Computed values

Crystal & System & Method & Remark & Core-level Mo 3d5/2 binding energy (from the Fermi level, calibrated to one measured line) [eV] & Core-level Mo 3d5/2 binding-energy shift (relative to the substrate's own line) [eV] \\
\hline
Mo(110) (clean surface) & surface Mo atom (bonded to 10 Mo, and to S of the adsorbate; level with the adsorbate-free surface's top heavy atom; one of 2 alike) beside reacted MeSH (split into CH3S (on Mo) and H (on Mo)), coverage 0.89 per nm² & PBEsol ΔSCF on r²SCAN+rVV10 geometries & its lab check passed, but had no case like this; other products may be lower & 227.71 & -0.19 \\